Simulation summary

Ca$_2$Pd$_3$Sb$_4$ (No. 139) by r2SCAN => formation energy -0.77 eV/atom
Li$_2$CrO$_3$ (No. 2) by r2SCAN+U => formation energy -2.21 eV/atom
Ho$_2$CoPa$_4$O$_{14}$ (No. 5) by r2SCAN+U => formation energy -3.80 eV/atom
KMo$_2$F$_7$ (No. 5) by r2SCAN => formation energy -2.66 eV/atom
La(BrO)(CO$_3$) (No. 38) by r2SCAN => formation energy -1.94 eV/atom
Rb$_2$KFeF$_6$ (No. 225) by r2SCAN+U => formation energy -2.95 eV/atom
Sc$_2$RhAuSb$_2$ (No. 122) by PBE => formation energy -0.92 eV/atom
Rb$_2$BaP$_2$O$_7$ (No. 166) by HSE06 => formation energy -2.55 eV/atom
AgYTe$_2$ (No. 166) by HSE06 => formation energy -1.06 eV/atom
NaMn4AsS3 (P4mm) by r2SCAN => formation energy -0.91 eV/atom
NiMo2O6 (P42/mnm) by r2SCAN+U => formation energy -1.82 eV/atom
AlMoO3 (P63/mmc) by r2SCAN+U => formation energy -2.65 eV/atom
GdZrTc$_4$ (No. 164) by r2SCAN => formation energy -0.21 eV/atom
K$_5$Na$_7$O$_6$ (No. 1), NM calculation by r2SCAN => formation energy -1.23 eV/atom
Ba$_4$Bi$_2$Te (No. 122), NM calculation by r2SCAN => formation energy -1.48 eV/atom
Rb2CoGaS4 (C2) by r2SCAN => formation energy -0.98 eV/atom
Mn$_3$SeS$_2$ (No. 63) by r2SCAN => formation energy -1.03 eV/atom
LiAgO (No. 67) by r2SCAN => formation energy -1.05 eV/atom
CuMnCrO4 (Imma) by r2SCAN+U => formation energy -1.81 eV/atom
Li$_2$MnVF$_6$ (No. 146) by r2SCAN+U => formation energy -3.03 eV/atom
SrP$_2$O$_4$F$_4$ (No. 125) by r2SCAN+rVV10 => formation energy -2.96 eV/atom
Ag2ScVS4 (Pmma, no. 51) by r2SCAN => formation energy -1.09 eV/atom
KNiBr$_3$ (No. 62) by r2SCAN+U+rVV10 => formation energy -1.19 eV/atom
ScZrP (No. 164) by r2SCAN => formation energy -0.89 eV/atom